Simulation summary

Crystal, Space group, System, Method, Remark, Result
rhombohedral Ge₉Si₅, "R3m, No. 160", -, DFT-LDA, -, hole mass (harmonic mean over directions) 0.109 m_e
orthorhombic HgZnS₂, "Pmn2₁, No. 31", -, HSE06 hybrid DFT, -, calculated smallest direct gap 1.506 eV
trigonal Zn₂CdMgS₄, "P3m1, No. 156", -, DFT (PBEsol), without LO-TO splitting, top optical phonon 377 cm⁻¹
rhombohedral InRb₂SbI₆, "R3, No. 146", at 1 GPa, MACE-MPA-0+D3(BJ) (machine-learned potential), doubtful, lowest optical phonon at the zone centre (negative if imaginary) 13.08 cm⁻¹
trigonal Zn₃MgSe₃Te, "P3m1, No. 156", -, DFT (PBEsol), without LO-TO splitting, top optical phonon 302 cm⁻¹
Ti4In3, P6/mmm, -, WC, -, density of states within about 0.2 eV of the Fermi level 0.550 states/eV per atom
Li2Mg, Cmcm, -, SevenNet-0 (machine-learned potential), without LO-TO splitting, top optical phonon 297 cm⁻¹
orthorhombic GaCd₂AgSe₂S₂, "Fmm2, No. 42", -, r2SCAN meta-GGA, -, density 5.171 g/cm³; mean distance to the nearest neighbour 2.424 Å; lattice constant a 8.395 Å; lattice constant b 8.437 Å; lattice constant c 11.32 Å; mean distance from S to its 4 nearest neighbours 2.495 Å
tetragonal MgTa₃, "P4/mmm, No. 123", -, DFT (PBEsol), -, lowest optical phonon at the zone centre (negative if imaginary) 103.0 cm⁻¹
orthorhombic SiS₂, -, under uniaxial strain of -1% in the [100] direction, HSE06+D3, "doubtful: the k-points may have missed a band edge, or a crossing of bands", calculated band gap 4.03 eV
orthorhombic ZrLiNO, "Pmmn, No. 59", -, r2SCAN+D3(BJ), -, energy of formation -2.37 eV per atom
monoclinic K₂HOCl, "P2₁/m, No. 11", under uniaxial strain of +2% in the [001] direction, DFT (PBEsol), -, volume 20.7 Å³ per atom
tetragonal Bi₂ScO₄Br, "P4/mmm, No. 123", -, LAK, -, mean electron mass 0.28 electron masses
tetragonal ScCuSe₂, "I4̄2d, No. 122", -, DFT-LDA, -, lowest optical phonon at the zone centre (negative if imaginary) 35.57 cm⁻¹
cubic GaCuRh₂, "Fm3̄m, No. 225", at the lattice parameters of Rh₂CuSn, r2SCAN+rVV10, -, "density of states within about 0.2 eV of the Fermi level 1.013 states/eV per atom; mean Fermi velocity 3.507 10⁵ m/s; Drude plasma energy (mean over directions) 5.778 eV; resistivity times mean free path, ρλ (mean over directions) 7.860 10⁻¹⁶ Ω m²"
LuAgSSe, R-3m, -3% biaxial strain in the (11-20) plane, PET-MAD-S 1.6 (machine-learned potential), -, volume 22.1 Å³ per atom